1. bare W(110), tetrakis(tert-butoxo)hafnium adsorbed, 1.48 nm² cell: transition-state theory on optB88-vdW//r2SCAN+rVV10 (remark: not checked against measurements) Arrhenius activation energy of molecular desorption at 250 °C 2.94 eV, base-10 logarithm of the rate constant for desorption of the intact molecule in s⁻¹ at 150 °C -10.8, base-10 logarithm of the rate constant for desorption of the intact molecule in s⁻¹ at 250 °C -4.0, base-10 logarithm of the rate constant for desorption of the intact molecule in s⁻¹ at 350 °C 0.5, base-10 logarithm of the rate constant for desorption of the intact molecule in s⁻¹ at 450 °C 3.7